At the PBE level, zirconium-site nickel in cubic BaZrO3 [No. 221] (1 in 7) (remark: doubtful: it includes the strain energy of another functional's geometry) shows a ΔE_sub of 9.50 eV. At the PBEsol level, hafnium-site zirconium in ordered Hf0.5Ti0.5O2 [No. 119] (1 in 5) (remark: doubtful) shows a ΔE_sub of 0.43 eV. According to SevenNet-l3i5 (machine-learned potential), titanium-site niobium in C54 TiSi2 (1 in 12) has a ΔE_sub of 0.09 eV. At the PET-MAD-S 1.6 (machine-learned potential) level, phosphorus-site sulfur (site 1 of 3) in NaGe3P3 [No. 26] (1 in 12) shows a ΔE_sub of -0.11 eV. According to PBE+D3(BJ), lithium-site cadmium (site 1 of 2) in ordered Li0.8Na0.2F [No. 139] (1 in 20) (remark: doubtful: it includes the strain energy of another functional's geometry) has a ΔE_sub of 5.65 eV. According to r2SCAN+SOC, carbon-site boron in Zr2CN [No. 166] (1 in 8) (remark: doubtful: it includes the strain energy of another functional's geometry) has a ΔE_sub of 1.13 eV. At the LDA level, phosphorus-site niobium in LiPF6 [No. 148] (1 in 4) (remark: doubtful: it includes the strain energy of another functional's geometry) shows a ΔE_sub of -3.01 eV. According to PET-OMAD-S (machine-learned potential), aluminum-site germanium (4-fold site) in PtCuAl4 [No. 166] (1 in 16) has a ΔE_sub of 0.46 eV. At the PET-OMat-S (machine-learned potential) level, zinc-site mercury (next to 4 S) in ordered ZnS0.8Se0.2 [No. 82] (1 in 15) shows a ΔE_sub of 1.47 eV. At the PBE level, molybdenum-site vanadium in MoN2 [No. 194] (1 in 8) (remark: doubtful: it includes the strain energy of another functional's geometry) shows a ΔE_sub of -0.31 eV. At the PBE level, oxygen-site nitrogen (next to 2 Ru and 1 W) in WRuO4 [No. 65] (under -2% of biaxial strain in the (010) plane ({110} on the underlying tetragonal axes), 1 in 16) shows a ΔE_sub of 2.43 eV. At the PET-MAD-S 1.6 (machine-learned potential) level, rhodium-site gold in Ru5Rh2 [No. 12] (1 in 10) shows a ΔE_sub of 0.76 eV. At the PBEsol level, carbon-site arsenic (site 1 of 4) in ordered Ge0.25Si0.75C [No. 156] (1 in 16) (remark: doubtful) shows a ΔE_sub of 3.57 eV. At the PET-OMat-S (machine-learned potential) level, antimony-site tin (next to 4 Al) in GaAl3PSb2As [No. 6] (1 in 8) shows a ΔE_sub of 1.03 eV. According to MACE-MPA-0 (machine-learned potential), W substituting for Re in hcp Re [P63/mmc] (1 in 36) has a ΔE_sub of 0.48 eV. At the rev-vdW-DF2 level, Co substituting for Ni in NiAs-type NiTe [P63/mmc] (under +0.5% of biaxial strain in the (0001) plane, 1 in 16) (remark: doubtful: it includes the strain energy of another functional's geometry) shows a ΔE_sub of 0.21 eV. According to PBEsol, oxygen-site chlorine (next to 2 Cd and 4 Mg) in Mg2CdZnO4 [No. 123] (1 in 16) has a ΔE_sub of 3.94 eV. According to PBE, Al substituting for Si in Ru4Ge3Si [R3] (1 in 4) (remark: doubtful: it includes the strain energy of another functional's geometry) has a ΔE_sub of -0.01 eV. At the r²SCAN level, phosphorus-site sulfur in CaCuP [No. 194] (1 in 8) shows a ΔE_sub of 0.03 eV. At the PBEsol level, magnesium-site bismuth in ordered Mg0.5Cd0.5Te [No. 156] (1 in 9) (remark: doubtful) shows a ΔE_sub of 2.84 eV. According to r2SCAN+rVV10, aluminum-site tin (site 2 of 4) in InAl2Sb3 [No. 1] (1 in 8) (remark: doubtful: it includes the strain energy of another functional's geometry) has a ΔE_sub of 1.11 eV. At the PBE level, arsenic-site germanium in B3As2Sb [No. 44] (1 in 10) (remark: doubtful: it includes the strain energy of another functional's geometry) shows a ΔE_sub of 0.80 eV. According to PBEsol, arsenic-site selenium (site 1 of 3) in ordered InP0.25As0.75 [No. 160] (1 in 12) (remark: doubtful) has a ΔE_sub of -0.12 eV. According to r²SCAN, carbon-site nitrogen in ScAlCO [No. 166] (1 in 8) has a ΔE_sub of -1.92 eV.